Calculated properties

[r2SCAN] zinc-blende GeSi (F-43m, No. 216), Er_Si center, ordered supercell, defect charge +1, Er displaced from the lattice site after relaxation (remark: rough, as its electronic state depends on the k-points; sensitive to a small gap between the defect's levels): stretching constant k(Er–Ge) for the nearest Ge among atoms neighboring Er or its starting site = 7.0 eV/Å², Er–Ge bond-stretching force constant k (2nd closest Ge among the neighbours of Er and of its original site) = 6.2 eV/Å², radial force constant for the 3rd to 4th shortest Er–Ge contacts (counting Ge atoms neighbouring Er or its unrelaxed site) = 5.2 eV/Å²